Ge(111), with one Cl on each top Ge atom, after adsorbing 9.6 Cl per nm², removal of one surface atom as GeCl4(g), 1.25 nm² cell by HSE06//r2SCAN+rVV10 (remark: not checked against measurements; a rebuilt layer, which a real surface needn't reach; an upper bound) -> ΔE$_{rem}$ (minimum over sites found, any ligands supplied by the surface) 1.32 eV
4H-SiC(0001) with a full H monolayer on the surface Si atoms, after 9.2 nm⁻² of the H have been replaced by Cl, removal of one surface atom as SiCl4(g), surface area of 0.98 nm² per cell by r2SCAN+rVV10 (remark: not checked against measurements; a rebuilt layer, which a real surface needn't reach; an upper bound; on the hexagonally stacked one of this polytype's two terraces) -> ΔE$_{rem}$ (minimum over sites found, any ligands supplied by the surface) 7.46 eV
InP(110) + 12.2 Br/nm² (adsorbed on the bare surface), removal of one surface atom as InBr3(g), surface area of 1.47 nm² per cell by HSE06//r2SCAN+rVV10 (remark: not checked against measurements; a rebuilt layer, which a real surface needn't reach; an upper bound) -> ΔE$_{rem}$ (minimum over sites found, any ligands supplied by the surface) 0.83 eV
diamond(100)-(2×1), with one H on each dimer atom, after replacing 7.9 H per nm² by F, removal of one surface atom as CF4(g), surface area of 1.01 nm² per cell by rev-vdW-DF2//r2SCAN+rVV10 (remark: not checked against measurements; an upper bound) -> ΔE$_{rem}$ (minimum over sites found, any ligands supplied by the surface) 8.44 eV
GaAs(110) + 3.0 Cl/nm² (adsorbed on the bare surface), removal of one surface atom as GaCl(g), surface area of 1.35 nm² per cell by RPBE//r2SCAN+rVV10 (remark: not checked against measurements; a rebuilt layer, which a real surface needn't reach; an upper bound) -> ΔE$_{rem}$ (minimum over sites found, any ligands supplied by the surface) 1.35 eV
O-covered Ag(111) at a coverage of 4.6 O atoms/nm², starting from the clean surface, removal of one surface atom as AgO(g), surface area of 0.86 nm² per cell by r2SCAN+rVV10 (remark: not checked against measurements; a rebuilt layer, which a real surface needn't reach; an upper bound) -> ΔE$_{rem}$ (minimum over sites found, any ligands supplied by the surface) 4.58 eV
Cl-covered Ta(110) at a coverage of 4.3 Cl atoms/nm², starting from the clean surface, removal of one surface atom as Ta(g), surface area of 0.92 nm² per cell by rev-vdW-DF2//r2SCAN+rVV10 (remark: not checked against measurements; an upper bound) -> ΔE$_{rem}$ (minimum over sites found, any ligands supplied by the surface) 9.35 eV
S-covered Si(100) at 10.2 S atoms/nm², starting from the clean p(2×2) buckled-dimer surface, removal of one surface atom as Si(g), surface area of 1.18 nm² per cell by r2SCAN+rVV10 (remark: not checked against measurements; a rebuilt layer, which a real surface needn't reach; an upper bound) -> ΔE$_{rem}$ (minimum over sites found, any ligands supplied by the surface) 6.14 eV
O-covered Rh(111) at a coverage of 12.1 O atoms/nm², starting from the clean surface, removal of one surface atom as Rh(g), surface area of 0.75 nm² per cell by rev-vdW-DF2//r2SCAN+rVV10 (remark: not checked against measurements; a rebuilt layer, which a real surface needn't reach; an upper bound; its electronic state is in doubt; r2SCAN+rVV10's magnetism here may be an artefact) -> ΔE$_{rem}$ (minimum over sites found, any ligands supplied by the surface) 7.15 eV
initially bare rutile TiO2(110), after adsorbing 7.8 HBr per nm², removal of one surface atom as H2O(g), 1.15 nm² cell by HSE06//r2SCAN+rVV10 (remark: not checked against measurements; a rebuilt layer, which a real surface needn't reach; an upper bound; sensitive to the slab's thickness) -> ΔE$_{rem}$ (minimum over sites found, any ligands supplied by the surface) 0.50 eV
α-quartz SiO2(10-10) with 7.6 vicinal silanols per nm², after adsorbing 4.6 HCl per nm², removal of one surface atom as H2O(g), 1.31 nm² cell by rev-vdW-DF2//r2SCAN+rVV10 (remark: not checked against measurements; an upper bound) -> ΔE$_{rem}$ (minimum over sites found, any ligands supplied by the surface) 1.00 eV
asymmetric-dimer Si$_{0.5}$Ge$_{0.5}$(100)-p(2×2) dosed from the pristine state to 13.1 adsorbed H per nm², removal of one surface atom as SiH3(g), surface area of 1.23 nm² per cell by HSE06//r2SCAN+rVV10 (remark: not checked against measurements; a rebuilt layer, which a real surface needn't reach; an upper bound; one random arrangement of the alloy) -> ΔE$_{rem}$ (minimum over sites found, any ligands supplied by the surface) 2.72 eV
fluorinated MgO(111) (13.1 nm⁻² bridging F) after adsorption of 6.6 nm⁻² HF, removal of one surface atom as H2O(g), surface area of 0.92 nm² per cell by HSE06//r2SCAN+rVV10 (remark: not checked against measurements; a rebuilt layer, which a real surface needn't reach; an upper bound) -> ΔE$_{rem}$ (minimum over sites found, any ligands supplied by the surface) 0.98 eV
pristine rutile GeO$_{2}$(110) after adsorption of 3.7 HBr/nm², removal of one surface atom as GeBr4(g), surface area of 1.07 nm² per cell by HSE06//r2SCAN+rVV10 (remark: not checked against measurements; an upper bound; sensitive to the slab's thickness) -> ΔE$_{rem}$ (minimum over sites found, any ligands supplied by the surface) 3.17 eV
rearranged form of bare C54-TiSi$_{2}$(001), after adsorbing 11.5 S per nm², removal of one surface atom as SiS(g), surface area of 1.57 nm² per cell by RPBE//r2SCAN+rVV10 (remark: not checked against measurements; a rebuilt layer, which a real surface needn't reach; an upper bound) -> ΔE$_{rem}$ (minimum over sites found, any ligands supplied by the surface) 2.03 eV
restructured, hydroxylated tetragonal-phase SrTiO$_{3}$(001) slab, SrO-terminated, with OH bridging pairs of Sr and lattice OH, with 6.6 HCl per square nanometre adsorbed, removal of one surface atom as SrCl2(g), surface area of 1.21 nm² per cell by RPBE//r2SCAN+rVV10 (remark: not checked against measurements; a rebuilt layer, which a real surface needn't reach; an upper bound) -> ΔE$_{rem}$ (minimum over sites found, any ligands supplied by the surface) 3.23 eV
N-covered Ru(10$\bar{1}$0) at a coverage of 1.1 N atoms/nm², starting from the clean surface, removal of one surface atom as Ru(g), surface area of 0.92 nm² per cell by r2SCAN+rVV10 (remark: not checked against measurements; an upper bound; its electronic state is in doubt; r2SCAN+rVV10's magnetism here may be an artefact) -> ΔE$_{rem}$ (minimum over sites found, any ligands supplied by the surface) 8.18 eV
Cl-covered Au(111) at a coverage of 13.7 Cl atoms/nm², starting from the clean surface, removal of one surface atom as AuCl(g), surface area of 0.87 nm² per cell by r2SCAN+rVV10 (remark: not checked against measurements; a rebuilt layer, which a real surface needn't reach; an upper bound) -> ΔE$_{rem}$ (minimum over sites found, any ligands supplied by the surface) 3.14 eV
W(110), with half a layer of O in threefold hollows (2×1), removal of one surface atom as W(g), 1.13 nm² cell by rev-vdW-DF2//r2SCAN+rVV10 (remark: not checked against measurements; an upper bound) -> ΔE$_{rem}$ (minimum over sites found, any ligands supplied by the surface) 10.10 eV
HfN(100) + 7.4 F/nm² (adsorbed on the bare surface), removal of one surface atom as NF3(g), surface area of 0.81 nm² per cell by RPBE//r2SCAN+rVV10 (remark: not checked against measurements; an upper bound; r2SCAN+rVV10's magnetism here may be an artefact) -> ΔE$_{rem}$ (minimum over sites found, any ligands supplied by the surface) 15.35 eV
rearranged form of fluorinated α-Al2O3(1-102), with terminal F and bridging F, after replacing 2.5 O per nm² by 2 F each, removal of one surface atom as AlF3(g), 1.22 nm² cell by HSE06//r2SCAN+rVV10 (remark: not checked against measurements; a rebuilt layer, which a real surface needn't reach; an upper bound) -> ΔE$_{rem}$ (minimum over sites found, any ligands supplied by the surface) 3.03 eV
F-covered Pd(111) at a coverage of 11.4 F atoms/nm², starting from the clean surface, removal of one surface atom as PdF2(g), surface area of 0.79 nm² per cell by rev-vdW-DF2//r2SCAN+rVV10 (remark: not checked against measurements; a rebuilt layer, which a real surface needn't reach; an upper bound; its electronic state is in doubt; r2SCAN+rVV10's magnetism here may be an artefact) -> ΔE$_{rem}$ (minimum over sites found, any ligands supplied by the surface) 2.91 eV
clean (100) surface of cubic TaN after uptake of 7.8 H atoms/nm², removal of one surface atom as NH3(g), surface area of 0.77 nm² per cell by rev-vdW-DF2//r2SCAN+rVV10 (remark: not checked against measurements; a rebuilt layer, which a real surface needn't reach; an upper bound; r2SCAN+rVV10's magnetism here may be an artefact; the starting surface has a lower form) -> ΔE$_{rem}$ (minimum over sites found, any ligands supplied by the surface) 2.90 eV
initially bare amorphous HfO2, after adsorbing 7.5 HCl per nm², removal of one surface atom as HfCl4(g), 1.20 nm² cell by HSE06//r2SCAN+rVV10 (remark: not checked against measurements; a rebuilt layer, which a real surface needn't reach; an upper bound; one patch of a glass that a learned potential made) -> ΔE$_{rem}$ (minimum over sites found, any ligands supplied by the surface) 1.31 eV